cubic TaC (tantalum monocarbide) [Fm-3m, #225], Pd solute, rich limits set by the pure elements or spontaneous vacancies, ignoring other compounds by DFT (r2SCAN) (remark: this method missed its lab check) -> equilibrium E_a for C-vacancy-assisted diffusion from the ground-state site, Ta-rich 3.21 eV, equilibrium activation energy for diffusion by the C vacancy mechanism, relative to its most stable site (C-rich limit) 4.68 eV
hexagonal WC (tungsten carbide) [P-6m2, #187], Au solute, rich limits set by the pure elements or spontaneous vacancies, ignoring other compounds by DFT (r2SCAN) (remark: this method missed its lab check; this route is in doubt) -> equilibrium E_a for C-vacancy-assisted diffusion from the ground-state site, W-rich 9.36 eV, equilibrium activation energy for diffusion by the C vacancy mechanism, relative to its most stable site (C-rich limit) 10.74 eV
cubic ZrC (zirconium monocarbide) [Fm-3m, #225], Ir solute, rich limits set by the pure elements or spontaneous vacancies, ignoring other compounds by DFT (r2SCAN) (remark: this method missed its lab check) -> equilibrium E_a for C-vacancy-assisted diffusion from the ground-state site, Zr-rich 2.50 eV, equilibrium activation energy for diffusion by the C vacancy mechanism, relative to its most stable site (C-rich limit) 5.93 eV
hexagonal MoC (molybdenum monocarbide) [P-6m2, #187], Fe solute, rich limits set by the pure elements or spontaneous vacancies, ignoring other compounds by PBEsol on r2SCAN geometries (remark: the same calculation in r2SCAN missed its lab check; this route is in doubt) -> equilibrium E_a for C-vacancy-assisted diffusion from the ground-state site, Mo-rich 6.34 eV, equilibrium activation energy for diffusion by the C vacancy mechanism, relative to its most stable site (C-rich limit) 7.69 eV
cubic HfC (hafnium monocarbide) [Fm-3m, #225], Al solute, rich limits set by the pure elements or spontaneous vacancies, ignoring other compounds by DFT (r2SCAN) (remark: this method missed its lab check) -> equilibrium E_a for C-vacancy-assisted diffusion from the ground-state site, Hf-rich 3.54 eV, equilibrium activation energy for diffusion by the C vacancy mechanism, relative to its most stable site (C-rich limit) 7.88 eV